DFT results

| Crystal | Symmetry | Case | Theory | Remark | Result |
|---|---|---|---|---|---|
| YFe2GeSi | I4mm | - | r2SCAN meta-GGA | metallic, and in good metals electrons carry most of the heat | B/G 1.81; compressional wave velocity 5.81 km s⁻¹; transverse elastic wave velocity vt 3.28 km s⁻¹; mean sound velocity vm 3.65 km s⁻¹; Debye temperature 430 K; minimum phonon thermal conductivity 1.1 W m⁻¹ K⁻¹ |
| Br9Nb2Rb5S4 | Immm | - | r2SCAN with spin–orbit coupling | - | spin splitting of the valence band 0.00 meV; valence-band spin-splitting strength αv 0.00 eV Å; spin splitting of the conduction band 0.00 meV; coefficient α of the linear-in-k spin splitting in the conduction band 0.00 eV Å |
| C10H10K2O8S2 | P21/c | - | r2SCAN+rVV10 shifted to the HSE06 gap | - | RI at 589 nm (close to the ab-plane normal) 1.58; principal refractive index at 589 nm (9° from a) 1.86; refractive index at 589 nm for light polarized along b 1.92 |
| Ca3HoSb3 | Cc | - | r2SCAN+rVV10 | - | electron effective mass m* along a direction tilted 17° from the reciprocal axis a* 1.1 m0; effective electron mass in the b direction 1.1 m0; electron m* at 17° relative to the c axis 1.9 m0 |
| YIrIn5 | P4/mmm | - | r2SCAN meta-GGA | - | electronic density of states at the Fermi level N(EF) 0.31 per eV per atom |
| Cu6Mg12Pd | Im-3 | - | r2SCAN meta-GGA | - | Pd 4d PDOS at EF (states/eV/Pd atom) 0.075; Cu 3d PDOS at EF (states/eV/Cu atom) 0.045 |
| Cl2F5Tc | P-1 | - | r2SCAN+rVV10 | - | 4d-projected electron count per Tc site in the occupied bands 4.3; DOS-weighted average of E − E_VBM over occupied Tc 4d states -4.85 eV; 3p-projected electron count per Cl site in the occupied bands 4.8; DOS-weighted average of E − E_VBM over occupied Cl 3p states -2.14 eV; 2p-projected electron count per F site in the occupied bands 5.4; DOS-weighted average of E − E_VBM over occupied F 2p states -4.61 eV |
| AsEuPt | I41md | Mössbauer signal from 151Eu nuclei | r2SCAN meta-GGA | - | Eu Mössbauer isomer shift with respect to EuF3 -8.9 mm/s |